Cu(001) on SiC(10−10) (4H structure); r²SCAN+rVV10; interface spacing: 1.55 Å
Li(110)/BaO-terminated cubic perovskite-type BaZrO3(001); r²SCAN+rVV10; interface spacing: 2.62 Å
La(111)/BN(0001) (layered boron nitride type); r²SCAN+rVV10; interface spacing: 3.77 Å
Ir(001)/ZrO2(111) (baddeleyite type); r²SCAN+rVV10; interface spacing: 1.76 Å
Rh(111)/rutile-type SnO2(110); r²SCAN+rVV10; interface spacing: 1.68 Å
Ir(111)/MnP-type NiSi(210); r²SCAN+rVV10; interface spacing: 1.65 Å
Y(0001)/zircon-type ScPO4(100); r²SCAN+rVV10; interface spacing: 1.67 Å
Ir(001)/Ta-terminated ε-Fe2N-type Ta2N(10−11); r²SCAN+rVV10; interface spacing: 1.51 Å
Au(111)/trigonal boria-type B2O3(01−11); r²SCAN+rVV10; interface spacing: 2.76 Å
In(101) on LiTaO3(10−10) (lithium niobate structure); r²SCAN+rVV10; interface spacing: 2.11 Å
Ag(111)/Hf-terminated orthorhombic perovskite-type SrHfO3(101); r²SCAN+rVV10; interface spacing: 2.31 Å
Y(0001) on MoN(10−10) (δ-MoN structure); r²SCAN+rVV10; interface spacing: 1.60 Å